First-principles data

compound	space group	system	theory	remark	surface energy σ [J m-2]
W3Ta4Ti4 (100)	C2/m	14.4 Å film	r2SCAN+SOC	doubtful: it includes the strain energy of another functional's geometry	2.21
CdCa2Sb2 (010)	Pnma	4.6 Å film	r²SCAN	-	0.69
Ir5Mo4Mg (110)	P4/mmm	5.9 Å film	r²SCAN	-	3.09
MoV10 (100)	C2/m	5.3 Å film	r2SCAN+D3(BJ)-ATM	-	3.30
Pd2SrGe2 (100)	I4/mmm	6.6 Å film	r2SCAN+rVV10	doubtful: it includes the strain energy of another functional's geometry	1.15
Sn2InNi2 (100)	Pmmn	8.8 Å film	HSE	doubtful: it includes the strain energy of another functional's geometry	0.78
Rh2MgSi (001)	Cmcm	17.5 Å film	HISS	doubtful: it includes the strain energy of another functional's geometry	1.89
ZnIr2V (110)	P4/mmm	9.9 Å film	GGA-PBEsol	-	2.68
AlTa2 (101)	I4/mcm	13.9 Å film	PET-MAD-S 1.6 (machine-learned potential)	-	2.66
NiZrGe (001)	Pnma	7.3 Å film	r²SCAN	-	2.43
cotunnite-type MnF2	Pnma	(001) surface, 10.3 Å film	r²SCAN	not the ground state; doubtful: the cells may differ in a second way, such as a distortion that only some of them made, so their differences needn't come from the stated change	0.34
TiTaMo4	Cmmm	(010) surface, 19.1 Å film	rev-vdW-DF2	doubtful: it includes the strain energy of another functional's geometry	4.12
CuSiAsS (11-20)	R3m	9.4 Å film	DFT-LDA	doubtful: it includes the strain energy of another functional's geometry	0.77
B-Ta2O5 (001)	C2/c	13.4 Å film	r²SCAN	doubtful: it includes the strain energy of another functional's geometry	1.78
BaIr4Si4	I4/m	(001) surface, 4.1 Å film	r²SCAN	-	1.58
Pd2MgSr (11-20)	R-3m	9.0 Å film	vdW-DF-C09	-	1.17
Al5W2 (100)	P4/mbm	13.7 Å film	PET-OMat-S (machine-learned potential)	-	1.91
Hf6NO (11-20)	R-3	11.0 Å film	r²SCAN	-	2.66
Hg2CdSeTe2 (100)	Cmc2_1	13.5 Å film	r2SCAN+SOC	doubtful: it includes the strain energy of another functional's geometry	0.12
MgZn2WN4	I-42m	(100) surface, 7.0 Å film	PET-OMat-S (machine-learned potential)	-	2.06
Al2Ni2Ru3Ti3 (010)	Amm2	8.3 Å film	vdW-DF2	doubtful: it includes the strain energy of another functional's geometry	1.62
Cu3Ag2 (100)	P4/mmm	6.9 Å film	PET-OMAD-S (machine-learned potential)	-	1.53
Ni3Sr2 (10-10)	P-3m1	3.5 Å film	PBEsol+SOC	doubtful: it includes the strain energy of another functional's geometry	1.18
Al2CuNi3 (110)	P4/mmm	8.2 Å film	vdW-DF-cx	doubtful: it includes the strain energy of another functional's geometry	1.96